Computed values

Calculations on O12Sm5V2 in C2/m with r²SCAN+U shifted to the HSE06 gap yield a refractive index at 589 nm (along b) of 1.09, a refractive index at 589 nm (along c) of 2.18 and a refractive index at 589 nm (perpendicular to the bc plane) of 2.42.
With r²SCAN shifted to the HSE06 gap, we obtain for CaN4Ta2 in Cmcm a refractive index at 589 nm (along a) of 3.90, a refractive index at 589 nm (along b) of 3.12 and a refractive index at 589 nm (along c) of 3.31.
Calculations on C11H15NO3 in P-1 with r²SCAN+rVV10 shifted to the HSE06 gap yield a refractive index at 589 nm (at 32° from b) of 1.56, a refractive index at 589 nm (at 38° from a) of 1.75 and a refractive index at 589 nm (at 20° from c) of 1.86.
In experiments on Na2O5Si2 (P21/c), the refractive index is 1.515 (monoclinic, at 589 nm, greatest principal value). With r²SCAN shifted to the HSE06 gap, we obtain for Na2O5Si2 in P21/c a refractive index at 589 nm (nearly perpendicular to the ab plane) of 1.49, a refractive index at 589 nm (at 3° from a) of 1.49 and a refractive index at 589 nm (along b) of 1.51.
With r²SCAN+rVV10 shifted to the HSE06 gap, we obtain for C9H7FO2S in P-1 a refractive index at 589 nm (at 26° from b) of 1.55, a refractive index at 589 nm (at 58° from c) of 1.79 and a refractive index at 589 nm (at 34° from c) of 2.00.
Calculations on BC4KO8 in Cmcm with r²SCAN shifted to the HSE06 gap yield a refractive index at 589 nm (along a) of 1.47, a refractive index at 589 nm (along b) of 1.72 and a refractive index at 589 nm (along c) of 1.45.
Calculations on CuKPaSe3 in Cmcm with r²SCAN+rVV10 shifted to the HSE06 gap yield a refractive index at 589 nm (along a) of 2.67, a refractive index at 589 nm (along b) of 2.35 and a refractive index at 589 nm (along c) of 2.74.
With r²SCAN shifted to the HSE06 gap, we obtain for ClO2RaSb in Cmcm a refractive index at 589 nm (along a) of 1.98, a refractive index at 589 nm (along b) of 1.91 and a refractive index at 589 nm (along c) of 2.03.
Calculations on Br4GeNa2 in Pbam with r²SCAN+rVV10 shifted to the HSE06 gap yield a refractive index at 589 nm (along a) of 2.12, a refractive index at 589 nm (along b) of 2.13 and a refractive index at 589 nm (along c) of 2.15.
With r²SCAN shifted to the HSE06 gap, we obtain for HfLi3S6V2 in C2/m a refractive index at 589 nm (along b) of 2.23, a refractive index at 589 nm (nearly perpendicular to the ab plane) of 2.59 and a refractive index at 589 nm (at 8° from a) of 3.04.
With r²SCAN shifted to the HSE06 gap, we obtain for LiRh4Sb4Ta3 in I-42m a refractive index at 589 nm (across c) of 4.82 and a refractive index at 589 nm (along c) of 4.78.
With r²SCAN+rVV10 shifted to the HSE06 gap, we obtain for CsK2BiCl6 in C2/c a refractive index at 589 nm (at 8° from c) of 1.84, a refractive index at 589 nm (along b) of 1.84 and a refractive index at 589 nm (nearly perpendicular to the bc plane) of 1.86.